| Crystal | Space group | Case | Theory | Remark | Result | observed |
|---|---|---|---|---|---|---|
| fergusonite LaNbO4 | C2/c | - | r2SCAN+D3 | of the electrons alone, at long wavelengths | RI 2.11; birefringence Δn 0.0989 | refractive index 2.2 (at 589 nm, greatest principal value) |
| full-Heusler Fe2VSn | - | - | r2SCAN0 | - | magnetic moment 0.86 Bohr magnetons per atom | - |
| KIn(TeO3)2 | Pnma, no. 62 | single point on the r2SCAN geometry | DD-RSH-CAM with spin-orbit coupling | - | calculated Eg 5.37 eV | - |
| NbSbO4 | Pna21 | - | revPBE+D3 | - | static dielectric constant 63.4 | - |